{"formula": "gas-phase dissociative electron attachment e⁻ + TaCl4(Me-amd) → TaCl3(Me-amd) + Cl⁻", "case": "Me-amd: N,N'-dimethylacetamidinato", "xc": "B2GP-PLYP-D3(BJ)//ωB97X-D3(BJ)", "remark": "not checked against measurements", "thermodynamic threshold energy at 0 K [eV]": 0.50}
{"formula": "gas-phase dissociative ionization e⁻ + SbH2(OSiMe3) → SbH2⁺ + OSiMe3 + 2 e⁻", "xc": "PBE0-D3(BJ)//ωB97X-D3(BJ)", "remark": "not checked against measurements", "thermodynamic threshold energy at 0 K [eV]": 12.00}